First-principles data

## WMoS2Se2 (space group Cm)
PBE+D3(BJ) results
volume: 18.6 Å³/atom

## tetragonal magnesium tantalum niobium oxide MgTaNbO<sub>6</sub> (space group P-42<sub>1</sub>m), (100) surface, 7.1 Å slab
DFT (r2SCAN) results
surface energy: 1.19 J/m2

## tetragonal Al<sub>3</sub>As<sub>2</sub>Sb (space group I-4m2), neutral Al-on-Sb antisite defect, 30-atom supercell
r2SCAN+D4 results
net spin moment of the cell: 2 μB
largest spin moment on one atom: 0.163 μB

## Si5GeP6, sheet
PET-OMAD-S (machine-learned potential) results
energy of mixing from GeP and SiP as such sheets: 3.614 meV/atom

## WMoS2Te2 (space group P3m1), neutral W vacancy, 24-atom cell, from the pure elements
PET-OMat-S (machine-learned potential) results
remark: doubtful: it includes the strain energy of another functional's geometry
defect formation energy: 2.88 eV

## AuInSn (space group C2/m), (001) surface, 11.6 Å film
LDA (VWN) results
density of states within about 0.2 eV of the Fermi level: 0.455 states/eV per atom

## tetragonal V-Mn-Fe compound V<sub>2</sub>MnFe (space group P4/mmm)
DFT (PBE) results
lattice constant a: 2.879 Å
lattice constant c: 5.718 Å

## L10 NiPt (space group P4/mmm), (110) surface, 7.7 Å slab
LDA (VWN) results
theoretical band gap: 0.00 eV
experiment: bulk Pt0.5Ni0.5 (alloy, disordered fcc, Fm-3m): band gap = 0 eV (a metal, no gap)

## rhombohedral copper zinc selenide CuZnSe<sub>2</sub> (space group R3m), Ga at the Cu position, 1 of 7 replaced
WC results
remark: doubtful: it includes the strain energy of another functional's geometry
substitution energy: -2.03 eV

## TiCoBi (space group F-43m), (110) surface, 6.3 Å film
SevenNet-l3i5 (machine-learned potential) results
surface energy: 1.30 J/m2

## SnGeO4 (space group Cmmm), (010) surface, 9.8 Å film
LAK results
ionization energy: 7.50 eV

## monoclinic scandium aluminum nitride Sc<sub>3</sub>AlN<sub>4</sub> (space group C2/m), (010) surface, 7.7 Å slab
HSE03 results
theoretical smallest direct gap: 1.452 eV

## tetragonal Fe-Co-Ni compound Fe<sub>2</sub>Co<sub>3</sub>Ni<sub>3</sub> (space group P-4m2)
DFT (PBEsol) results
remark: doubtful: the average over energy may be far from the value at the Fermi level itself, and can even change the other way
spin polarisation near the Fermi level: -41.17 %

## Ti3N2 (space group R-3c), C substituting for N, 25% C
DFT (r2SCAN) results
density of states within about 0.4 eV of the Fermi level: 0.564 states/eV per atom

## manganese platinum sulfide MnPtS<sub>4</sub>, two-dimensional structure
WC results
largest spin moment on one atom: 2.923 μB

## tetragonal W-Mo compound W<sub>2</sub>Mo (space group I4/mmm), Ta at the W position, 1 of 18 replaced
DFT (PBEsol) results
lattice constant a: 3.147 Å
lattice constant c: 9.448 Å
mean distance from the doped site to its 8 nearest neighbours: 2.743 Å
change in volume per atom: 0.327 %

## GaAlO3 (space group R3m), sheet, 2 layers
PBE+D3(BJ) results
mean distance to the nearest neighbour: 1.835 Å
height between the outermost atoms: 11.40 Å
mean spacing of the layers: 6.958 Å

## ilmenite-type lithium niobate (space group R-3), (10-11) surface, 17.3 Å slab
r2SCAN+D3(BJ) results
ionization energy: 7.70 eV

## AuCuO4F2 (space group C2), sheet, 2 layers
hybrid DFT (HSE06) results
ionization energy: 8.08 eV

## monoclinic indium gallium oxide InGaO<sub>3</sub> (space group Cm)
PBE+D3(BJ) results
remark: doubtful: it includes the strain energy of another functional's geometry
energy of formation: -1.61 eV/atom

## orthorhombic indium gallium phosphide In<sub>4</sub>GaP<sub>5</sub> (space group Imm2), (100) surface, 4.1 Å slab
DFT (PBEsol) results
theoretical smallest direct gap: 1.699 eV
experiment: bulk Ga0.2In0.8P (alloy, F-43m): band gap = 1.54 eV (single crystal, 300 K, direct, absorption)

## hexagonal CuGa<sub>2</sub>SiN<sub>4</sub> (space group P-6m2)
DFT (PBEsol) results
remark: doubtful
density of states within about 0.4 eV of the Fermi level: 0.175 states/eV per atom

## monoclinic hafnium oxide, (001) surface, 10.3 Å slab
BLYP results
ionization energy: 6.93 eV

## monoclinic SbNbS<sub>4</sub> (space group P2/m)
PBE+D3(BJ) results
energy of formation: -0.71 eV/atom